amorphous In-Ga-Zn-O (In:Ga:Zn = 2:1:1), O atom (bonded to 2 In and 1 Zn; 2.87 Å from the defect) at an O vacancy holding two H (charge 0; as two H on metals; the missing O was bonded to 3 In and 1 Zn; nearest metals In at 2.0 Å, In at 2.2 Å, In at 2.3 Å, Zn at 3.1 Å and Ga at 3.6 Å) / HSE06 on r²SCAN geometries (remark: such values missed their lab check; a learned potential made the glass) / C_Q(¹⁷O) 3.08 MHz
gaseous InI, name: indium monoiodide / B2GP-PLYP-D3(BJ)//ωB97X-D3(BJ) (remark: not checked against measurements; probably a little low, as the bonds to iodine come out too short) / vertical EA 0.45 eV / E(neutral) − E(anion) at the anion's equilibrium geometry 0.62 eV
OOH(a) → OH(a) + O(a) on the Cu(111) facet / RPBE//rev-vdW-DF2 (remark: not checked against measurements) / Δ$_{r}$E for separately adsorbed species -2.35 eV
K_i in amorphous La$_{2}$Si$_{2}$O$_{7}$, in charge state +1, mean value across supercells / r²SCAN (remark: a learned potential made the glass) / Bader atomic charge of K at the TS of the hop 0.83 e / M$_{tot}$ (migration transition state) 0 Bohr magnetons / minimum K–neighbour separation at the saddle point of the migration path 2.44 angstrom / saddle-point strain energy of the amorphous network during migration 2.49 eV
gaseous TaCl3(NH2), name: amidotrichlorotantalum / ωB97X-D3(BJ) / distance from the tantalum centre to a ligand chlorine atom 2.299 angstrom / Ta–N distance 1.944 angstrom / smallest angle between two Ta–Cl bonds at the same Ta atom 107 degrees / largest angle subtended at Ta by two Cl atoms 120 degrees / minimum Cl-Ta-N angle 104 degrees / maximum Cl-Ta-N angle 114 degrees
rhombohedral GeTe, As$_{\mathrm{Te}}$ defect, Δμ$_{i}$ = 0 for all elements, relative to the elemental phases / HSE06 (remark: not checked against measurements) / formation energy (E$_{F}$ = E$_{g}$/2) 0.21 eV / equilibrium charge state for a mid-gap Fermi level -1 e / formation energy at the VBM for charge state -1 0.58 eV
second transition state in the aqueous cleavage of the Si-O bond of SiF3-OPO(OH)2 (a cluster model of phosphosilicate glass) by OH⁻, 3 further explicit waters, etchant at 1 mol/L, associative path; at this point: Si-O breaks / ωB97M-V/SMD//B3LYP-D4 / Wiberg bond index of the Si–O bond to the leaving group 0.12 / intrinsic atomic orbital partial charge on the central silicon atom 2.08 e / charge of the departing O atom in the intrinsic atomic orbital basis -1.04 e
regular Si-O bond near the interface of SiO2 on the polar faces of GaN, 1.3 Å into the amorphous SiO2 from interface 1, the Ga face, (0001), of GaN against SiO2, total charge 0, reaction: Si-O + H2O → Si-OH + H-O / HSE06 (remark: one path at one site in one model; an end point may not be fully relaxed; not checked against measurements) / E$_{IS}$ relative to neutral site + H$_{2}$O(g) -1.26 eV
amorphous SiO2 with 4.1 OH per nm², bis(ethylcyclopentadienyl)ruthenium adsorbed on a full inhibitor layer of 1,3-diisopropylimidazol-2-ylidene (bound by IiPr + H* → C9H17N2*; 0.7 per nm²), 1.45 nm² cell / r²SCAN+rVV10 (remark: one patch of a glass that a learned potential made; the slab has a lower form) / minimum interatomic distance between Ru of the adsorbed molecule and H of the substrate surface 2.60 angstrom / precursor Ru height above the top non-hydrogen atom of the undisturbed layer 0.6 angstrom / Q$_{Bader}$(adsorbate) 0.05 e
reaction Ru(C2H5)Cp(CO)2* → Ru(CH3CH)Cp(CO)2* + H* on Ru(0001) precovered with 10.1 H per nm², slab area 1.59 × 10⁻¹⁴ cm² per cell / harmonic transition-state theory on RPBE//rev-vdW-DF2 (remark: the search may have missed a lower arrangement of the layer; may be too fast, as any rise to the separated fragments isn't counted; further bonds break past the saddle) / base-10 logarithm of the forward reaction rate constant in s⁻¹ at 200 °C 8.0 / base-10 logarithm of the forward reaction rate constant in s⁻¹ at 300 °C 8.8 / base-10 logarithm of the forward reaction rate constant in s⁻¹ at 400 °C 9.3 / log₁₀ of the reaction probability per gas-surface collision at 300 °C, without blocking by the layer -10.7
CH$_{3}$CH* → CH$_{2}$CH* + H* on Co/Si-terminated CoSi$_{2}$(110) / rev-vdW-DF2 (remark: this method missed its lab check) / forward activation barrier from the adsorbed reactant 0.51 eV
gas-phase ion-pair dissociation e⁻ + NiFCl → NiCl⁺ + F⁻ + e⁻ / ωB97M-V//ωB97X-D3(BJ) (remark: not checked against measurements) / 0 K thermochemical threshold energy 10.50 eV
gaseous Cu(Me-amd), name: (N,N'-dimethylacetamidinato)copper / ωB97M-V//ωB97X-D3(BJ) (remark: not checked against measurements) / adiabatic IE 6.81 eV
gas-phase dissociation AlMe(nPr)⁺ → Al(nPr) + CH3⁺ / ωB97M-V//ωB97X-D3(BJ) (remark: not checked against measurements) / D(0 K) 5.83 eV
perovskite (CaTiO$_{3}$)_8 containing 1 Ti-site Al and 1 O-site F, zero-stress geometry in P1, lowest-energy atomic arrangement found, axes chosen so that a$_{pc}$ ≤ b$_{pc}$ ≤ c$_{pc}$ / r²SCAN+rVV10 (remark: this method missed its lab check; the cell is polar, so this may be a frozen ferroelectric's response) / soft-mode frequency ω$_{s}$ in the a direction 98 1/cm / soft-mode frequency along the b axis 81 1/cm / soft-mode frequency ω$_{s}$ in the c direction 87 1/cm / soft-mode fraction of the ionic dielectric constant along a 0.22 / b-axis soft-mode contribution normalized to the b-axis ionic dielectric constant 0.44 / relative weight of the soft mode in the phonon part of the permittivity (E ∥ c) 0.56
W (Im-3m), P$_{\mathrm{W}}$ defect / PBEsol (remark: this method missed its lab check) / ΔE$_{f}$ at a hydrostatic volume change ΔV/V$_{0}$ = -1.5% -122 meV / ΔE$_{f}$ at a hydrostatic volume change ΔV/V$_{0}$ = +1.5% 108 meV / ΔE$_{f}$ at -2% biaxial strain in the (110) plane -266 meV / ΔE$_{f}$ at +2% biaxial strain in the (110) plane 94 meV / change in defect formation energy at -1% strain under uniaxial stress along [100] -47 meV / change in defect formation energy at +1% strain under uniaxial stress along [100] 22 meV